ZrSi₃C₂Ge₂ [P3m1, No. 156]; GGA-PBEsol; formation enthalpy 0.1 eV per atom
ZnMg₅O₆ [P31m, No. 157], at 20 GPa; HSE06@PBE; theoretical smallest direct gap 5.354 eV
VO₂ [P4₂/mnm, No. 136], on the lattice of SnO2; GGA-PBEsol; DOS within ~0.2 eV of EF 1.052 states/eV per atom; spin polarisation in the vicinity of the Fermi level 100 %; maximum site-projected spin moment 1.034 μB
kesterite SnZnCu₂Se₄ [I4̄, No. 82], -2.25% biaxial strain in the (001) plane; SevenNet-0 (machine-learned potential); energy relative to the unstrained structure 3.662 meV atom⁻¹; average in-plane stress (σxx + σyy)/2 (tensile > 0) -1.107 GPa
GaCaLi [P6̄m2, No. 187], -1.6% biaxial strain in the (0001) plane; r²SCAN; lattice parameter a 4.733 Å; lattice parameter c 10.55 Å; calculated density 2.842 g/cm^3; mean nearest-neighbour distance 2.894 Å; shortest bond length from Li to its first coordination sphere 2.732 Å; d_max from Li to its first coordination shell 2.748 Å
Mn₇Sr₂F₁₈ [P1̄, No. 2]; r²SCAN; maximum site-projected spin moment 4.620 μB
NbCu [Cmcm, No. 63]; GGA-PBE (remark: doubtful); avg. Fermi velocity vF 3.401 10⁵ m/s
ordered Ga₀.₅In₀.₅As [P3m1, No. 156]; PBE0; theoretical E_gap 1.5 eV [expt.: Ga0.5In0.5As (alloy, F-43m): band gap 0.72 eV (polycrystal, 300 K, direct, n = 5e16 to 2.5e18 cm-3, photoconductivity)]
Sn2PbSiO8 [P2]; r²SCAN; average volume per atom 11 Å³/atom
SnGe₂SiO₈ [Cmmm, No. 65], -1% uniaxial strain along [100]; rigid-ion Morse (force field); energy relative to the unstrained structure 1.339 meV atom⁻¹; uniaxial stress σ (positive in tension) -4.451 GPa
CdCl₂, two-dimensional structure, +1.6% biaxial strain in its plane; GGA-PBEsol; E_vac − E_VBM 8.0 eV
Ti₃VSi₄ [Pmmm, No. 47], -0.5% biaxial strain in the (001) plane; r²SCAN; average volume per atom 14 Å³/atom